Simulation summary

crystal & space group & system & theory & work function [eV] \\
\hline
silver(II) trifluoromethanesulfonate (AgC$_2$S$_2$O$_6$F$_6$) & #2 & sheet, layer number N = 1 & rVV10 & 7.1 \\